Computed values

Pb2S5SeSn2, nanosheet by SevenNet-0 (machine-learned potential) (remark: doubtful: it includes the strain energy of another functional's geometry) => mixing energy relative to isostructural PbSnSe3 and PbSnS3 sheets 3.505 meV atom⁻¹